DFT results

formula	space group	system	functional	mean nearest-neighbour (NN) spacing [Å]	separation of the film's two opposite outermost atomic planes [Å]	smallest interatomic separation [Å]
MgLa2NbO6	R-3	(11-20) surface, 11.4 Å film	DFT-r2SCAN	2.054	10.79	1.891